Computed values

TiO2 (space group P3221) (-0.8% uniaxial strain along [1-100]) was studied in GLLB-SC, where its calculated electronic band gap equals 5.84 eV. Measurements on unstrained TiO2 (phase not stated) find a band gap of 3.22 eV.
ordered Si0.5Ge0.375Sn0.125 (space group Cm) was studied in PBE0, where its calculated electronic band gap equals 1.47 eV.
Within PBE0@PBE, SbSBr (space group Pnma) is found to have a calculated min. direct gap of 3.214 eV. In the lab, it shows a band gap of 2.22 eV (SbSI type).
HfSeTe (space group P2/m) (+2.4% uniaxial strain along [100]) was studied in PBE+D3(BJ), where its lowest q = 0 optical phonon frequency ν_opt (minus sign if imaginary) equals -57.64 1/cm.
NiO (space group R-3m) (+1% biaxial strain in the (11-20) plane) was studied in rigid-ion Morse (force field), where its energy relative to the unstrained structure equals 2.173 meV atom⁻¹ and its average in-plane stress (σxx + σyy)/2 (tensile > 0) equals 3.733 GPa.
Within TPSS, InGaO3 (space group R-3) is found to have a calculated electronic band gap of 1.60 eV. When InGaO3 (β-Ga2O3 type, C2/m) is measured, the band gap is 3.3 eV (approximate).
Within GGA-PBEsol, ordered Mg0.5Hg0.5S (space group R3m) (+1.5% biaxial strain in the (0001) plane) is found to have a calculated min. direct gap of 0.641 eV.
Within PBE+D3(BJ), Hg6S5Se (space group P-4m2) is found to have an atomic volume of 26.7 Å3/atom.
Cs2Zn3N2Te (space group P6/mmm) was studied in MACE-MPA-0+D3(BJ) (machine-learned potential), where its lowest q = 0 optical phonon frequency ν_opt (minus sign if imaginary) equals -51.91 1/cm.
ordered Sc0.6Ga0.4N (space group R-3m) (on the lattice of Sc3In2N5) was studied in SCAN, where its effective mass of electrons equals 0.52 m_0.
Sr2HfRuO6 (space group C2/m) was studied in GGA-PBEsol, where its atomic volume equals 12.7 Å3/atom.
A sheet of SnMoS4 was studied in r²SCAN, where its density of electronic states g(E) within roughly 0.2 eV on either side of the Fermi level equals 0.342 states/eV per atom.
ordered Zr0.5Hf0.5O2 (space group I41/a) was studied in PET-MAD-S 1.6+D3(BJ) (machine-learned potential), where its atomic volume equals 11.1 Å3/atom.
Within GGA-PBE, BaSrHf2O6 (space group P4/mmm) is found to have an effective mass of electrons of 0.49 m_0.
CoAl3 (space group Pm-3m) was studied in GGA-PBEsol, where its a equals 3.763 Å, its mass density equals 4.360 g/cm³, its mean nearest-neighbour distance equals 2.661 Å, its shortest Co–neighbor distance in the first coordination shell equals 2.661 Å and its distance from cobalt to the furthest atom in its first coordination sphere equals 2.661 Å.
Within GGA-PBE, ZnTe (space group F-43m) (+1.5% uniaxial strain along [110]) (remark: doubtful) is found to have a static k value of 12.3. As measured, unstrained ZnTe (zincblende, F-43m) has a static permittivity of 10.4.